Computed values

| Formula | Space group | Case | Theory | Lattice parameter a [Å] | Unit-cell parameter c [Å] | D_calc [g/cc] | Mean nearest-neighbour (NN) spacing [Å] | min. O–1NN distance [Å] | Maximum first-shell bond length around oxygen [Å] | experimental value |
|---|---|---|---|---|---|---|---|---|---|---|
| 2H-CuGaO2 | P63/mmc | +1% biaxial strain in the (0001) plane | DFT-PBEsol | 3.000 | 11.36 | 6.200 | 1.879 | 1.839 | 2.000 | unstrained CuGaO2 (R-3m): density = 6.034 g/cm³ (X-ray) |